Simulation summary

* InAlGa2P3As [Pm]: DFT (r2SCAN) volume per atom 22 A^3/atom
* SrNi2Si2N [I4/mmm]: DFT-PBEsol volume per atom 14 A^3/atom
* Li2BaMg2Si2 [R-3m], (10-10) surface, 6.5 Å film: rMS-RPBEl E_vac − EF 3.0 eV
* TaWSe2Te2 [P3m1], neutral tantalum vacancy (next to 3 Se and 3 Te), 36-site supercell: optB88-vdW electronic DOS in a window of about ±0.4 eV centered on the Fermi energy 0.344 states/eV per atom
* V2WFe [Fm-3m]: DFT (r2SCAN) unit-cell edge length a 5.924 Å
* Ba4N2FBr [R-3m], sulfur replacing nitrogen, substitution level 1/8: DFT-PBEsol substitution energy E_sub -2.2 eV
* Y6PdCu5 [Cmmm]: DFT-PBEsol lowest zone-centre optic mode frequency (negative when imaginary) 50.92 cm⁻¹
* NiSiP2 [P-4m2], neutral Ni vacancy, 32-atom cell, from the pure elements: DFT (LDA) (remark: doubtful: it includes the strain energy of another functional's geometry) formation energy 2.1 eV